Computed values

Task: estimate the PBEsol result for Li2SiTe3 (Cc) (remark: without LO-TO splitting).
Answer: highest optical phonon frequency at Γ 391 cm^-1